triclinic Cu7GaAl4 (P-1), (001)-oriented surface, 19.0 Å film by DFT-r2SCAN → specific surface energy 1.15 J/m2
Au4InSn2 (Pbam), (010) surface, 5.2 Å film by MACE-MPA-0 (machine-learned potential) → specific surface energy 0.50 J/m2
monoclinic CoRuP2 (P2_1/m), (001)-oriented surface, 5.8 Å film by DFT-r2SCAN → specific surface energy 1.77 J/m2
Ni4InSb (Cmcm), (010) surface, 8.7 Å film by DFT-r2SCAN → specific surface energy 1.39 J/m2
tetragonal Sc3Ir2Ni (P4/mmm), (101)-oriented surface, 9.0 Å film by vdW-DF-cx → specific surface energy 2.60 J/m2
Zr6C2O (Pnnm), (010) surface, 8.5 Å film by DFT-HSE06 (remark: doubtful: it includes the strain energy of another functional's geometry) → specific surface energy 2.32 J/m2
trigonal BaCuO2 (P3_121), (10-10)-oriented surface, 16.3 Å film by DFT-HSE06 (remark: doubtful: it includes the strain energy of another functional's geometry) → specific surface energy 0.46 J/m2
tetragonal Nb2MoCo (P4/mmm), (110)-oriented surface, 8.9 Å film by DFT-r2SCAN (remark: doubtful: it includes the strain energy of another functional's geometry) → specific surface energy 2.53 J/m2
tetragonal ZrTiGe (I4/mmm), (001)-oriented surface, 14.8 Å film by HISS (remark: doubtful: it includes the strain energy of another functional's geometry) → specific surface energy 1.74 J/m2
tetragonal Ta2VSi2 (P4/mbm), (100)-oriented surface, 12.9 Å film by DFT-PBEsol → specific surface energy 2.84 J/m2
tetragonal ScZr3Cu4 (P4/mmm), (110)-oriented surface, 11.3 Å film by optB88-vdW (remark: doubtful: it includes the strain energy of another functional's geometry) → specific surface energy 1.67 J/m2
monoclinic Pd4Au2Cu5 (C2/m), (100)-oriented surface, 6.4 Å film by optB88-vdW (remark: doubtful: it includes the strain energy of another functional's geometry) → specific surface energy 1.84 J/m2
Mg2GeO4 (Fddd), (001) surface, 13.5 Å film by HISS (remark: doubtful: it includes the strain energy of another functional's geometry) → specific surface energy 1.19 J/m2
hexagonal Ag5Se (P-62m), (10-10)-oriented surface, 4.4 Å film by HISS (remark: doubtful: it includes the strain energy of another functional's geometry) → specific surface energy 0.84 J/m2
tetragonal ScAgTe2 (P-42_1m), (001)-oriented surface, 13.7 Å film by PET-OMat-S (machine-learned potential) → specific surface energy 0.20 J/m2
orthorhombic ZrAuGa (Pnma), (010)-oriented surface, 8.0 Å film by N12 (remark: doubtful: it includes the strain energy of another functional's geometry) → specific surface energy 2.01 J/m2
AlY (Pm-3m), (110) surface, 15.1 Å film by DFT (LDA) (remark: doubtful: it includes the strain energy of another functional's geometry) → specific surface energy 1.32 J/m2
Pb3SnSe4 (P4/mmm), (110) surface, 6.1 Å film by DFT (LDA) (remark: doubtful: it includes the strain energy of another functional's geometry) → specific surface energy 0.27 J/m2
monoclinic Ta3W2Mo (P2/m), (100)-oriented surface, 11.2 Å film by DFT-r2SCAN → specific surface energy 3.46 J/m2
monoclinic ordered Ga0.5Al0.5BP2 (Cm), (010)-oriented surface, 8.7 Å film by optB88-vdW (remark: doubtful: it includes the strain energy of another functional's geometry) → specific surface energy 1.03 J/m2
tetragonal LaPd6Te2 (I4mm), (100)-oriented surface, 6.2 Å film by DFT-HSE06 (remark: doubtful: it includes the strain energy of another functional's geometry) → specific surface energy 0.88 J/m2
NbRh (Pmma), (110) surface, 7.8 Å film by r²SCAN+rVV10 (remark: doubtful: it includes the strain energy of another functional's geometry) → specific surface energy 2.95 J/m2
orthorhombic Ba2SrAg (Pnma), (010)-oriented surface, 16.6 Å film by HSEsol (remark: doubtful: it includes the strain energy of another functional's geometry) → specific surface energy 0.38 J/m2
tetragonal CuSn4 (P4/nbm), (100)-oriented surface, 12.6 Å film by PBEsol+D3(BJ) (remark: doubtful: it includes the strain energy of another functional's geometry) → specific surface energy 1.13 J/m2